Simulation summary

rev-vdW-DF2 predicts that the (10$\bar{1}$0) face of intermetallic ScTi$_2$Zn$_6$ (space group P6/mmm, no. 191) (19.1 Å thick film) (remark: doubtful: it includes the strain energy of another functional's geometry) has a surface energy of 1.68 J/m2. HSE03 predicts that the (110) face of La$_3$NTeSe (space group P2$_1$/m, no. 11) (11.4 Å thick film) (remark: doubtful: it includes the strain energy of another functional's geometry) has a surface energy of 0.66 J/m2. PBEsol gives the (10$\bar{1}$0) face of intermetallic WNi$_2$ (space group P6/mmm, no. 191) (14.0 Å thick film) a surface energy of 3.04 J/m2. BKS (force field) gives the (100) surface of stishovite (SiO2) (space group P42/mnm) (8.4 Å film) a surface energy of 3.04 J/m2. As measured, SiO2 (amorphous) has a mean surface energy of 0.27 J/m² (surface enthalpy). LDA predicts that the (110) face of Ge$_3$Se$_4$ (space group C2/m, no. 12) (14.3 Å thick film) (remark: doubtful: it includes the strain energy of another functional's geometry) has a surface energy of 0.35 J/m2. LDA gives the (11$\bar{2}$0) face of ordered Cd$_{0.75}$Zn$_{0.25}$S$_{0.25}$Te$_{0.75}$ (space group R3m, no. 160) (11.0 Å thick film) (remark: doubtful: it includes the strain energy of another functional's geometry) a surface energy of 0.37 J/m2. HISS gives the (001) surface of Sc6Ru5Co (space group Immm) (20.0 Å film) (remark: doubtful: it includes the strain energy of another functional's geometry) a surface energy of 2.20 J/m2. r²SCAN+D3(BJ)+SOC predicts that the tetragonal CeCu₂Si₂ (100) surface (space group I4/mmm, No. 139) (8.1 Å thick film) (remark: doubtful: it includes the strain energy of another functional's geometry) has a surface energy of 2.08 J/m2. r2SCAN predicts that the (110) face of Cs$_2$PdS$_2$ (cesium palladium sulfide) (space group Cmc2$_1$, no. 36) (10.6 Å thick film) has a surface energy of 0.56 J/m2. SevenNet-l3i5 (machine-learned potential) gives the (110) face of ordered Zr$_{0.5}$Ti$_{0.5}$Pd (space group P4/mmm, no. 123) (8.7 Å thick film) a surface energy of 1.11 J/m2. r²SCAN+D4 predicts that the (100) face of intermetallic CaMg$_2$Zn$_9$ (space group C2/m, no. 12) (4.2 Å thick film) has a surface energy of 1.13 J/m2. PBEsol gives the (11$\bar{2}$0) face of YVN$_2$ (yttrium vanadium nitride) (space group P6$_3$/mmc, no. 194) (4.6 Å thick film) a surface energy of 2.18 J/m2. HSE06 predicts that the (100) face of intermetallic MgAg$_8$Sn$_2$ (space group C2/m, no. 12) (14.6 Å thick film) (remark: doubtful: it includes the strain energy of another functional's geometry) has a surface energy of 0.70 J/m2. HSEsol gives the (100) face of RbNaSe (rubidium sodium selenide) (space group P4/nmm, no. 129) (4.8 Å thick film) (remark: doubtful: it includes the strain energy of another functional's geometry) a surface energy of 0.27 J/m2. r²SCAN+SOC predicts that the (101) face of intermetallic Sc$_4$AgZn (space group P4/mmm, no. 123) (9.4 Å thick film) has a surface energy of 1.53 J/m2. r2SCAN gives the (100) face of intermetallic LuAg$_4$ (space group I4/m, no. 87) (9.9 Å thick film) a surface energy of 1.36 J/m2. r2SCAN predicts that the (10$\bar{1}$1) face of MnFe$_6$Ge$_6$ (manganese iron germanide) (space group P6/mmm, no. 191) (7.5 Å thick film) (remark: doubtful) has a surface energy of 1.29 J/m2. optB88-vdW predicts that the (010) face of ScWN$_3$ (scandium tungsten nitride) (space group P2$_1$/m, no. 11) (6.9 Å thick film) (remark: doubtful: it includes the strain energy of another functional's geometry) has a surface energy of 1.51 J/m2. vdW-DF-C09 gives the (101) face of intermetallic Hf$_2$Nb$_2$Zn (space group I4/mmm, no. 139) (9.8 Å thick film) (remark: doubtful: it includes the strain energy of another functional's geometry) a surface energy of 2.73 J/m2. r2SCAN predicts that the (010) face of intermetallic Rh$_4$NiZn (space group C2/m, no. 12) (11.8 Å thick film) has a surface energy of 2.59 J/m2. HSE06 predicts that the (11$\bar{2}$0) face of intermetallic AgCu$_3$Al$_2$ (space group P3m1, no. 156) (8.2 Å thick film) (remark: doubtful: it includes the strain energy of another functional's geometry) has a surface energy of 1.11 J/m2. rev-vdW-DF2 predicts that the (110) surface of Sr2Ni3 (space group Cmce) (6.7 Å film) (remark: doubtful: it includes the strain energy of another functional's geometry) has a surface energy of 1.06 J/m2. SevenNet-0 (machine-learned potential) gives the (110) face of intermetallic Ni$_2$AgCu$_5$ (space group Pmm2, no. 25) (10.4 Å thick film) a surface energy of 1.21 J/m2. PBEsol predicts that the (11$\bar{2}$0) face of LaFeSi$_2$ (lanthanum iron silicide) (space group R$\bar{3}$m, no. 166) (5.9 Å thick film) (remark: doubtful) has a surface energy of 1.65 J/m2. HSE06 gives the (11-20) surface of CaYPt4Sn2 (space group P-6m2) (6.8 Å film) (remark: doubtful: it includes the strain energy of another functional's geometry) a surface energy of 1.19 J/m2. PBEsol predicts that the (110) face of intermetallic Mn$_2$FeSn (space group F$\bar{4}$3m, no. 216) (4.2 Å thick film) has a surface energy of 1.86 J/m2. r2SCAN predicts that the (100) face of SrNiGe$_2$ (strontium nickel germanide) (space group Cmmm, no. 65) (10.3 Å thick film) has a surface energy of 0.90 J/m2. PBEsol predicts that the (11$\bar{2}$0) face of ordered In$_{0.5}$Al$_{0.5}$P$_{0.5}$Sb$_{0.5}$ (space group P3m1, no. 156) (8.5 Å thick film) has a surface energy of 0.53 J/m2. LDA gives the (101) face of SrScAs (strontium scandium arsenide) (space group P4/nmm, no. 129) (11.6 Å thick film) (remark: doubtful: it includes the strain energy of another functional's geometry) a surface energy of 0.83 J/m2. WC predicts that the (0001) face of ordered W$_{0.6}$Mo$_{0.4}$ (space group R$\bar{3}$m, no. 166) (9.1 Å thick film) (remark: doubtful: it includes the strain energy of another functional's geometry) has a surface energy of 3.88 J/m2. HSE06 gives the (11$\bar{2}$0) face of intermetallic Mo$_2$Ru$_3$Ni (space group P$\bar{6}$m2, no. 187) (8.2 Å thick film) (remark: doubtful: it includes the strain energy of another functional's geometry) a surface energy of 2.58 J/m2. PBEsol predicts that the (11-20) surface of PdAu3Sn6 (space group P3m1) (9.0 Å film) has a surface energy of 0.66 J/m2.